Al₃CoNi₃Pt in Amm2, ε_biax = +1.5% in the (010) plane, all other strains zero / GGA-PBEsol / density of states N(E) averaged over approximately E_F ± 0.2 eV 0.655 states/eV per atom / E_strained − E_unstrained 7.326 meV per atom / average in-plane stress (σ_xx + σ_yy)/2 (tensile > 0) 6.287 GPa